Calculated properties

BaCaSb (P4/nmm), (100) face, t_film = 12.3 Å | DFT (r2SCAN) | work function 2.7 eV
CaCoGa4 (Pmma), (001) face, t_film = 6.8 Å | DFT (PBEsol) | work function 3.2 eV
PtAuSn4 (P4/mmm), (101) face, t_film = 11.4 Å | AM05 | work function 3.9 eV
YNi4GaAl2 (R-3m), (10-10) face, t_film = 5.8 Å | DFT (LDA) | work function 4.2 eV
Mn2Ag2AlS6 (C2/m), (110) surface, 9.7 Å film | DFT (PBEsol) | work function 5.5 eV
Hf3SSe2Te3, two-dimensional structure | DFT (PBEsol) | work function 4.8 eV
TiWMoAl (F-43m), (110) surface, 6.6 Å film | hybrid DFT (HSE06) | work function 4.6 eV
Ag8Zn2Ga, (001) film, about 12 Å thick (on the ordered crystal's own axes), with Mg for the outermost Ag | DFT (LDA) | work function 3.7 eV